compound  case  method  remark  result
one F atom replacing one O atom in a-InGaZnO4 cooled at a rate of 270 K ps⁻¹  on a host O site, original nearest neighbours Zn (1.87 Å), Zn (1.98 Å), In (2.08 Å) and In (2.22 Å)  HSE  a learned potential made the glass; not checked against measurements; one site in one model  reaction energy of filling the O vacancy (negative if favourable) (from ½F2, charge 0 when empty and +1 when filled, Fermi level at the conduction band minimum) -4.20 eV; reaction energy of filling the O vacancy (negative if favourable) (from ½F2, charge +2 when empty and +1 when filled, Fermi level at the conduction band minimum) -4.90 eV
amorphous HfO2 with 6.7 OH/nm²  HfI4 adsorbed on a full inhibitor layer of butylphosphonic acid (bound by BuPO3H2 + OH* → PC4H10O3* + H2O; 3.3 per nm²), less one molecule per cell,, 1.19 nm² supercell  rev-vdW-DF2//r2SCAN+rVV10  not checked against measurements; one patch of a glass that a learned potential made  molecular adsorption energy (negative if bound) -1.28 eV
the reaction CH3OH* → CH3O* + H* on Si-terminated Mo3Si(110)  -  rev-vdW-DF2  this method missed its lab check  activation barrier from the adsorbed reactant 0.77 eV; energy of the transition state relative to the gas-phase reactant 0.02 eV
bare (0001)-oriented ruthenium surface  surface Ru atom (bonded to H and 9 Ru, and to S of the adsorbate; 0.1 Å above the adsorbate-free surface's top heavy atom) beside reacted MeSH (split into CH3S (on Ru) and H (on Ru)), θ = 0.99 nm⁻²  r2SCAN+rVV10  other products may be lower  bond length Ru-H 1.83 Å; shortest bond length Ru-Ru 2.63 Å; longest bond length Ru-Ru 2.79 Å; bond length Ru-S (to the adsorbate) 2.29 Å